## CdZnO2 in P-4m2
r2SCAN results
average on-site IFC (Cd): 156 N/m
average on-site IFC (Zn): 158 N/m
average on-site IFC (O): 176 N/m

## CuMn2InSe4 in I-42m, at 300 K
r2SCAN+rVV10 results
third-order force as a percentage of the second-order force for classical thermal displacements: 23
four-phonon percentage of the total scattering rate of heat-carrying phonons: 21
percent of lattice heat conduction due to interband phonon tunneling: 2